DFT results

Task: estimate the r2SCAN result for intermetallic BaAuZn2 in R3m (constrained to the BaCuZn2 lattice).
Answer: mean density of states in a window of roughly ±0.2 eV centred on E_F 0.501 states/eV per atom, average Fermi velocity 6.237 10⁵ m/s, intraband plasma frequency ω_p (isotropic average) 5.418 eV, in-plane Drude plasma frequency 6.358 eV, unscreened plasma frequency along c 2.691 eV and ρ × λ (directional average) 13.79 10⁻¹⁶ Ω m²